polar orthorhombic (Pca21) HfO2 with Y on 12.5% of the cation sites and compensating vacancies on 3.12% of the O sites, (001) film at 0% biaxial strain, one quasi-random Hf28Y4O62 cell, uniform polarization reversal with the polar and spacer layers swapping roles
functional: r2SCAN+rVV10
remark: this method missed its lab check; real films switch at far lower fields
forward-switching intrinsic E_c, from the steepest gradient of the energy–polarization path: 9.6 MV/cm
backward intrinsic coercive field (maximum-slope estimate from the switching path): 3.2 MV/cm

a-In-Zn-O (cation ratio In:Zn = 1:1), random O atom, defect-free
functional: r2SCAN with half a core hole
remark: such values missed their lab check; a learned potential made the glass
site-to-site variation (1σ) in the O K-edge XAS centroid energy across 56 sites: 0.30 eV
mean O K-edge absorption centroid energy of the 3 O atoms bonded to 2 In and 1 Zn (window 528–548 eV, broadening 1 eV, energy scale calibrated to the measured peak of ZnO): 538.35 eV
mean O K-edge absorption centroid energy of the 20 O atoms bonded to 2 In and 2 Zn (window 528–548 eV, broadening 1 eV, energy scale calibrated to the measured peak of ZnO): 538.58 eV
mean O K-edge absorption centroid energy of the 13 O atoms bonded to 3 In and 1 Zn (window 528–548 eV, broadening 1 eV, energy scale calibrated to the measured peak of ZnO): 538.35 eV
spectral center of mass of the oxygen K-edge XAS within 528–548 eV, after 1 eV broadening and alignment to the measured ZnO peak, mean over the 6 oxygen sites 4-fold coordinated by indium: 538.14 eV
mean O K-edge absorption centroid energy of the 8 O atoms bonded to 1 In and 3 Zn (window 528–548 eV, broadening 1 eV, energy scale calibrated to the measured peak of ZnO): 538.64 eV

bare monoclinic HfO2(-111), surface Hf atom (bonded to 6 O, and to N of the adsorbate; 0.9 Å below the adsorbate-free surface's top heavy atom; one of 3 alike) beside the adsorbed product of the step Ta(NMe2)5 → Ta(NMe2)4* + NMe2*, coverage 0.76 per nm²
functional: PBEsol ΔSCF on r2SCAN+rVV10 geometries
remark: its lab check passed, but had no case like this; the product may have lower forms; less sure for a transition metal in a compound
ΔE_B(Hf 4f7/2) relative to the substrate line: -0.03 eV

alpha-quartz SiO2 (P3221), Ga on Si's site next to interstitial H, in its lowest form at each charge
functional: r2SCAN meta-GGA
remark: the pair may not be bound; not checked against measurements
lowest of the three principal elastic dipole components, charge -2, Fermi level pinned to the VBM (positive = lattice dilation): 1.6 eV
intermediate principal component of the defect elastic dipole in charge state -2, Fermi energy at the valence-band maximum, positive for a defect that expands the host: 4.5 eV
largest principal elastic dipole component, q = -2, Fermi level referenced to and set at the VBM (positive sign for lattice dilation): 7.8 eV

SiMe3(NHSiMe3) adsorbed on Si(110), with one H on each top Si atom, coverage 0.80 per nm², intact
functional: r2SCAN+rVV10
remark: not checked against measurements
adsorption energy E_ads (negative = exothermic): -0.44 eV

an extra B atom in amorphous TiSi, mean over cells, no tunneling
functional: PBEsol + harmonic transition-state theory on rescaled r2SCAN geometries and vibrations
remark: not checked against measurements; the chain of hops may not join up in DFT; for H in metallic glasses such barriers are mostly above the measured ones; a learned potential made the glass; may be off by several orders of magnitude
decadic logarithm of the 25 °C diffusion constant in m²/s: -43.3
decadic logarithm of the 100 °C diffusion constant in m²/s: -35.9
decadic logarithm of the 400 °C diffusion constant in m²/s: -22.8

In-Ga-Zn oxide (amorphous, 2:1:3 metal atomic ratio), O atom (bonded to 3 In; to 3 In and 1 Zn without the defect; 3.37 Å from the defect) at an O vacancy with one H 3.6 Å away (charge -1; as H on metal; the missing O was bonded to 1 In, 2 Ga and 1 Zn; the metals nearest to the vacant site are Ga at 1.3 Å, In at 1.7 Å, Zn at 2.7 Å, Ga at 3.1 Å and Zn at 3.3 Å)
functional: LAK on r2SCAN geometries
remark: such values missed their lab check; a learned potential made the glass; metals trap two of the electrons, and in HSE06 such forms are almost never as stable as charge +1
¹⁷O NMR quadrupolar coupling parameter C_Q: 3.11 MHz

β-Si3N4(0001) terminated with 6.0 NH2 and 6.0 NH groups per nm², reaction N-Ti(NMe2)3* + N2H4 → N-Ti(NMe2)2(NHNH2)* + HNMe2 (co-reactant's ligand exchange; following N-H* + Ti(NMe2)4 → N-Ti(NMe2)3* + HNMe2; the grafted Ti is bonded to one NH of the surface), 1.50 nm² cell
functional: r2SCAN+rVV10
vacuum-aligned highest occupied eigenvalue of the initial slab: -4.21 eV
position of the initial slab's lowest empty electronic state relative to E_vac: -1.38 eV
outward dipole moment of the cell at the transition state relative to the unreacted surface: 0.09 e Å

Mg_Ga substituent at a Ga dangling-bond site with three N back-bonds near the Si3N4/polar-Al0.25Ga0.75N interfaces, 0.6 Å into the Al0.25Ga0.75N from interface 1, the metal face, (0001), of Al0.25Ga0.75N against Si3N4
functional: r2SCAN meta-GGA
remark: one site in one model; a metastable level in HSE06; the defect moves or rebonds away from this site; the same calculation in HSE06 missed its lab check
E_t − E_v (-1/-2), Al0.25Ga0.75N: 2.54 eV

reactant complex of the gas-phase abstraction Ti(N(CH3)2)2Cl2 + H → Ti(N(CH3)2)2Cl + HCl, doublet
functional: ωB97X-D3(BJ)
d(Ti–Cl) for the bond broken by the reaction: 2.24 angstrom
Ti-Cl Mayer bond order (bond broken by the reaction): 1.07
d(H–Cl) for the bond formed by the reaction: 2.72 angstrom
H–Cl Mayer BO (bond made in the reaction): 0.00

SrF2 (strontium difluoride) (Fm-3m, No. 225), fluorite-type structure, in shear on (111) along [11-2], other stresses relaxed
functional: r2SCAN meta-GGA
remark: past the first instability in r2SCAN
τ_true(γ = 24.5%): 9.12 GPa
τ_true(γ = 28%): 10.2 GPa
τ_true(γ = 31.5%): 10.7 GPa
τ_true(γ = 32.4%): 10.7 GPa
τ_true(γ = 33.2%): 10.3 GPa
τ_true(γ = 35%): 9.11 GPa

O vacancy near the interface of ZrO2/SiO2 on the (001) surface of Si, 3.7 Å into the amorphous ZrO2 from interface 3, the second interface of SiO2 with ZrO2, at a site bonded to 3 Zr
functional: HSE06 hybrid DFT
remark: one site in one model; a lower structure may be missing; this method missed its lab check
ε(+2/0) − E_VBM, Si: 0.59 eV
(+2/0) charge transition level below the CBM of Si: 0.53 eV
(+2/0) charge transition level above the a-ZrO2 VBM: 3.83 eV
(+2/0) charge transition level below the CBM of amorphous ZrO2: 1.23 eV
(+2/0) charge transition level above the a-SiO2 VBM: 4.44 eV
(+2/0) charge transition level below the CBM of amorphous SiO2: 3.03 eV

ferroelectric Pca2_1 Hf0.5Zr0.5O2(111) film sandwiched between Ru(0001) electrodes under short-circuit conditions, 6 cation planes thick, ordered alloy, hcp Ru strained to fit the film, abrupt single-domain model, polarization counted from cubic fluorite, with W in place of the metal of the electrode's first plane at its top interface, polarized away from the top interface
functional: HSE06 band edges on the r2SCAN+rVV10 line-up
remark: this method missed its lab check
electron injection barrier at the electrode from which the polarization points away: 1.98 eV
electron Schottky barrier height with polarization pointing toward the interface: 2.47 eV
p-type Schottky barrier with polarisation pointing away from the interface: 3.75 eV
hole barrier height for polarization directed toward the interface: 3.26 eV

amorphous In-Ga-Zn oxide (In:Ga:Zn = 3:2:1), metal with a share of the trapped electrons at interstitial H (charge -1; with two electrons trapped on metals)
functional: LAK on r2SCAN geometries
remark: such values missed their lab check, which had only other elements; a learned potential made the glass; most sites may ionize in a larger cell; some sites include a lasting rearrangement of the glass; most sites are probably less stable than at charge +1
unsigned ¹¹⁵In QCC (C_Q), avg. of 45 In sites: 259 MHz
minimum magnitude of the ¹¹⁵In quadrupolar coupling constant C_Q over 45 In sites: 103 MHz
highest absolute value of C_Q(¹¹⁵In) across 45 sites occupied by indium: 454 MHz
1σ scatter of absolute ¹¹⁵In C_Q values over 45 sites occupied by In: 85 MHz
average absolute ¹¹⁵In quadrupole coupling constant C_Q for the 10 sites where In is bonded to 3 O: 296 MHz
average absolute ¹¹⁵In quadrupole coupling constant C_Q for the 22 sites where In is bonded to 4 O: 271 MHz

zinc-blende GaAs (F-43m), Ta on Ga's site, charge +1, spin 1/2, about D2d symmetry, nucleus: Ta with 4 As at 2.50 Å, part of the defect and with the most spin
functional: DD-PBE0 on HSE06 geometries
N↑ − N↓ in the atom's Voronoi cell: 0.754 electrons

TiN(111) where the next N layer is entirely NH, reaction N-H* + SiCl4 → N-SiCl3* + HCl (first ligand exchange), 0.93 nm² cell
functional: r2SCAN+rVV10
remark: not checked against measurements
ΔE_ads before reaction (negative if bound): -0.40 eV
overall reaction energy, from separated reactants to separated products: -0.56 eV
ΔE_rxn from the separated reactants to the separated products, at the most favourable site found: -0.65 eV
pre-desorption reaction energy, from separated reactants to adsorbed products: -0.88 eV
energy needed to release the adsorbed product into the gas phase: 0.31 eV

decomposition of Ta(CH3)3Cl2* to Ta(CH2)(CH3)2Cl2* + H* over silicon-terminated TaSi2(10-12) with preadsorbed chlorine (7.9 atoms/nm²), 1.53 nm² cell
functional: harmonic transition-state theory on rev-vdW-DF2
remark: this method missed its lab check on clean surfaces' barriers; the surface itself rearranges; the layer rearranges into a lower form than its reference; counts from the reactant's rearranged layer; the top may be too high, as its layer is in a higher form than the reactant's; may include a further rebuilding of the surface; may be too fast, as any rise to the separated fragments isn't counted
base-10 logarithm of the forward reaction rate constant in s⁻¹ at 200 °C: -11.4
base-10 logarithm of the forward reaction rate constant in s⁻¹ at 300 °C: -7.4
base-10 logarithm of the forward reaction rate constant in s⁻¹ at 400 °C: -4.6

Rh in place of one Si atom in the top plane of the Si-terminated C49-TiSi2(021) surface, axes a < c < b, Rh relaxes off the site
functional: RPBE on rescaled rev-vdW-DF2 geometries
remark: the same calculation in rev-vdW-DF2 missed its lab check on pure metals; the real surface would probably be partly covered by its own adatoms; not fully relaxed
substitutional energy of Rh at the Si site (μ_Rh and μ_Si from the pure solids): 0.01 eV
segregation energy ΔE_seg referenced to a like site 5.4 Å beneath the surface (negative values favour this site): -0.55 eV

ordered Hf0.5Zr0.5O2 (Pc, No. 7), Sc-on-Hf substitution complexed with a W-on-Hf substitution, polar orthorhombic phase, Hf and Zr in alternate (001) planes, charge +1, atom: O with 1 W at 1.81 Å, 1 Zr at 2.36 Å and 1 Sc at 2.38 Å, 1.8 Å from the defect
functional: r2SCAN ΔSCF
remark: such values missed their lab check
O 1s binding energy shift with respect to the corresponding site in the pristine bulk: 1.11 eV
O 1s core-level shift with respect to the site-averaged pristine bulk value: 0.89 eV
initial-state component of the oxygen 1s XPS chemical shift, referenced to the same crystallographic site in the defect-free host: 1.55 eV
ΔE_B(O 1s) due to final-state effects (vs. the same site in the pristine host): -0.44 eV

In-Ga-Zn oxide (amorphous, 5:1:6 metal atomic ratio), O atom (bonded to 1 In and 3 Zn; 3.84 Å from the defect) at an O vacancy (charge 0; the missing O was bonded to 1 In, 1 Ga and 2 Zn; nearest metals Ga at 1.4 Å, Zn at 1.6 Å, Zn at 1.7 Å, In at 2.7 Å and Zn at 3.3 Å)
functional: r2SCAN meta-GGA
remark: not checked against measurements; a learned potential made the glass; with the core hole its sign may differ
initial-state ΔBE(O 1s) vs. the O mean in the defect-free film: 0.46 eV
change in the atom's initial-state O 1s binding energy on introducing the defect: -0.01 eV

Zn+Zr co-substituted rocksalt Al0.75Sc0.25N (cation-site fractions: 8.33% Zn, 8.33% Zr), stress-free, one quasi-random Al28Sc12Zr4Zn4N48 cell
functional: DFT-LDA
remark: the same calculation in r2SCAN+rVV10 missed its lab check
relative energy with respect to the wurtzite phase: 19.3 meV per formula unit

layered hexagonal (held flat) AlN with Ca on 8.33% of the cation sites and Zr on 8.33% of the cation sites, clamped to the wurtzite phase's (0001) plane at 0% biaxial strain, one quasi-random Al40Ca4Zr4N48 cell
functional: r2SCAN+rVV10
volume/cation: 20.30 Å3
lattice constant ratio (c/a): 1.422
half the trace of the in-plane stress tensor (tensile positive): -26.8 GPa

a-In-Ga-O (cation ratio In:Ga = 3:1), O atom (neighbours Ga at 1.85 Å (which has 5 O), In at 2.11 Å (6 O), In at 2.21 Å (7 O), In at 2.26 Å (5 O)), defect-free, quenched sample 8, 1 eV broadening, energy scale calibrated to ZnO's measured peak
functional: r2SCAN with half a core hole
remark: such values missed their lab check; a learned potential made the glass
oxygen K-edge XAS onset (0.25 Mb cross-section threshold): 532.29 eV
absorption-weighted mean photon energy ⟨E⟩ at the O K edge from 528 to 548 eV: 538.80 eV
O K-edge XAS peak position (1st of 3 peaks): 534.1 eV
hν at the 2nd of 3 O K-edge absorption maxima: 537.5 eV
oxygen K-edge NEXAFS peak position (3rd peak out of 3): 540.7 eV

a single Co adatom on Pt(111) under 3% of biaxial compression
functional: transition-state theory on r2SCAN+rVV10
remark: not checked against measurements
Γ_hop per path in the easiest direction at 25 °C: 2.7e+09 s⁻¹
Γ_hop per path in the easiest direction at 100 °C: 1.1e+10 s⁻¹
Γ_hop per path in the easiest direction at 250 °C: 5.1e+10 s⁻¹
Γ_hop per path in the easiest direction at 400 °C: 1.2e+11 s⁻¹

In-Ga-Zn oxide (amorphous, 2:3:1 metal atomic ratio), Ga atom (bonded to 5 O at 1.84 to 2.15 Å), defect-free, quenched sample 5
functional: LAK on r2SCAN geometries
remark: such values missed their lab check; a learned potential made the glass
C_Q (e²qQ/h) of ⁷¹Ga: -21.9 MHz

loss of one H atom from adsorbed CH2CHC to the surface, forming CHCHC* and H*, on Si-terminated Mo5Si3(110)
functional: optB88-vdW//rev-vdW-DF2
remark: the same calculation in rev-vdW-DF2 missed its lab check
reaction barrier measured from the adsorbed reactant: 1.45 eV

clean bixbyite In2O3(111) surface, C atom (bonded to 3 H and C; 1.5 Å above the adsorbate-free surface's top heavy atom) of intact adsorbed Hf(NEtMe)4, coverage 0.56 per nm²
functional: r2SCAN+rVV10
r(C-H): 1.09 angstrom
C–C bond length: 1.52 angstrom

hydroxylated (0001) slab of wurtzite ZnO (bridging OH: 5.6 nm⁻²), surface O atom (bonded to 3 Zn, and to Zn of the adsorbate; level with the adsorbate-free surface's top heavy atom) beside the adsorbed product of the step O-H* + ZnMe2 → O-ZnMe* + CH4, coverage 0.92 per nm²
functional: PBEsol ΔSCF on r2SCAN+rVV10 geometries
remark: its lab check passed, but had no case like this; the slab has an unscreened polarization field; the slab's own field lowers the top's lines by roughly 0.2 eV against the substrate's; the product may have lower forms
O 1s core-level binding energy (CLBE, from the surface's pre-adsorption vacuum level, aligned to one measured peak): 532.99 eV
ΔE_B(O 1s) relative to the substrate line: -0.54 eV

β-carborundum, Pt interstitial defect, charge +2, no free-carrier scattering, 1e20 defects/cm³
functional: r2SCAN + T-matrix and Boltzmann transport
remark: this method missed its lab check on dopants that give free carriers; the defect's scattering is probably a little low; may not be converged in the phonon mesh
200 K lattice thermal conductivity: 151 W m-1 K-1
400 K lattice thermal conductivity: 114 W m-1 K-1
600 K lattice thermal conductivity: 90.7 W m-1 K-1

isolated Bi adatom on Os(0001) at an A step (square microfacet)
functional: transition-state theory on RPBE with r2SCAN+rVV10's prefactor
remark: the same calculation in r2SCAN+rVV10 missed its lab check on barriers
hopping rate per path along the step edge, at its foot, at 25 °C: 2700 s⁻¹
hopping rate per path along the step edge, at its foot, at 100 °C: 170000 s⁻¹
hopping rate per path along the step edge, at its foot, at 250 °C: 1.9e+07 s⁻¹
hopping rate per path along the step edge, at its foot, at 400 °C: 2.6e+08 s⁻¹

amorphous Ga-Zn oxide (Ga:Zn = 1:1), O atom (bonded to 2 Ga and 1 Zn at 1.83 to 1.98 Å), defect-free, quenched sample 7
functional: LAK on r2SCAN geometries
remark: such values missed their lab check; a learned potential made the glass
¹⁷O NMR quadrupolar coupling parameter C_Q: 5.07 MHz

RhSi (Pnma), free-standing 0.46 nm thick (010) film, 3 atomic layers, 300 K, current along [100]
functional: r2SCAN meta-GGA
remark: not checked against measurements; magnetic here, unlike the bulk, perhaps spuriously; functionals differ widely on its moments
width-normalised Sharvin conductance G_Sh/W: 2.91 G₀/nm
ballistic conductance per unit cross-sectional area: 0.486 ×10¹⁵ S/m²
ballistic conductance per area normalized to the bulk value: 4.16
ratio of electrical conductivity to that of the bulk for a common constant relaxation time: 7.55
G↑/(G↑ + G↓) in the ballistic limit (↑ = majority spin): 49 %